Simulation summary

With MACE-MPA-0 (machine-learned potential), we obtain for the (110) surface of HfZrMoZn (P4mm) (11.9 Å film) a γ_surf of 1.81 J m-2.

Calculations on the (100) surface of CaMgIn (P4/nmm) (8.9 Å film) with LDA (remark: doubtful: it includes the strain energy of another functional's geometry) yield a γ_surf of 0.83 J m-2.

Calculations on a (10-10) slab of rhombohedral BaPd2Au (R-3m, no. 166) (8.0 Å thick film) with MS-B86bl (remark: doubtful: it includes the strain energy of another functional's geometry) yield a γ_surf of 1.01 J m-2.

With PET-MAD-S 1.6 (machine-learned potential), we obtain for a (010) slab of orthorhombic SnZrS3 (Pnma, no. 62) (7.4 Å thick film) a γ_surf of 0.56 J m-2.

With MACE-MPA-0 (machine-learned potential), we obtain for a (100) slab of tetragonal Mg6AgAl (I4/mmm, no. 139) (8.9 Å thick film) a γ_surf of 0.70 J m-2.

With SevenNet-0 (machine-learned potential), we obtain for the (010) surface of FePt3Ga (C2/c) (7.2 Å film) a γ_surf of 1.48 J m-2.

With MACE-MPA-0 (machine-learned potential), we obtain for the (100) surface of NbSn2 (I4/mcm) (10.3 Å film) a γ_surf of 1.22 J m-2.

Calculations on a (110) slab of tetragonal Fe3CoNi (P4mm, no. 99) (6.9 Å thick film) with HSE (remark: doubtful: it includes the strain energy of another functional's geometry) yield a γ_surf of 1.78 J m-2.